Simulation summary

We ran SevenNet-0 (machine-learned potential) on tetragonal Zr4H3F [I-42m] (remark: doubtful: the cell and its end members may not have kept one structure) and found that its ΔH_mix relative to ZrH (P42/mmc) and ZrF (P42/mmc) is 30.44 meV atom⁻¹.